Ta$_2$CrB$_2$ [P4/mbm, tetragonal]
functional: r2SCAN meta-GGA
Cr quadrupolar coupling constant C$_Q$ (absolute value): 2.77 MHz
max. NQR freq. (Cr): 1.38 MHz
principal component of the electric field gradient at the boron site: 0.14 ×10²¹ V/m²
η$_Q$(B): 0.47
B quadrupolar coupling constant C$_Q$ (absolute value): 0.137 MHz
max. NQR freq. (B): 0.071 MHz

RbAlTe$_2$ [I4/mcm, tetragonal]
functional: r2SCAN+rVV10
Al quadrupolar coupling constant C$_Q$ (absolute value): 2.00 MHz
max. NQR freq. (Al): 0.600 MHz
principal component of the electric field gradient at the tellurium site: -26.9 ×10²¹ V/m²
η$_Q$(Te): 0.69

KZn3C4O12 [R32]
functional: r2SCAN meta-GGA
Zn quadrupolar coupling constant C$_Q$ (absolute value): 5.85 MHz
max. NQR freq. (Zn): 1.74 MHz

Ho$_5$Co$_2$Bi [I4/mcm, tetragonal]
functional: r2SCAN meta-GGA
Bi quadrupolar coupling constant C$_Q$ (absolute value): 17.3 MHz
max. NQR freq. (Bi): 2.87 MHz

UCr3Na3Se8 [R-3m]
functional: r2SCAN meta-GGA
Cr quadrupolar coupling constant C$_Q$ (absolute value): 5.03 MHz
max. NQR freq. (Cr): 2.62 MHz

C$_{14}$H$_{20}$Cl$_2$N$_2$Na$_2$O$_7$S$_2$ [C2, monoclinic]
functional: r2SCAN+rVV10
N quadrupolar coupling constant C$_Q$ (absolute value): 6.48 MHz
max. NQR freq. (N): 6.34 MHz
principal component of the electric field gradient at the sulfur site: 1.26 ×10²¹ V/m²
η$_Q$(S): 0.96
S quadrupolar coupling constant C$_Q$ (absolute value): 2.11 MHz
max. NQR freq. (S): 1.21 MHz

SrLa2Sn2 [P4/mbm]
functional: r2SCAN meta-GGA
La quadrupolar coupling constant C$_Q$ (absolute value): 65.7 MHz
max. NQR freq. (La): 13.6 MHz
principal component of the electric field gradient at the tin site: 9.48 ×10²¹ V/m²
η$_Q$(Sn): 0.87

PaZrMoO$_6$ [P-31c, trigonal]
functional: r2SCAN+U
Mo quadrupolar coupling constant C$_Q$ (absolute value): 1.02 MHz
max. NQR freq. (Mo): 0.307 MHz
principal component of the electric field gradient at the oxygen site: 4.19 ×10²¹ V/m²
η$_Q$(O): 0.39
O quadrupolar coupling constant C$_Q$ (absolute value): 2.59 MHz
max. NQR freq. (O): 0.756 MHz